Calculated properties

Calculations on the (10-10) surface of KYTe2 (space group R-3m) (5.1 Å film) with sX-LDA yield an electron affinity χ of 3.41 eV.
Calculations on the monoclinic Sr$_2$Bi$_2$O$_2$S$_3$(0 1 0) surface (space group C2/m) (slab thickness = 4.0 Å) with HSE06 yield an electron affinity χ of 2.26 eV.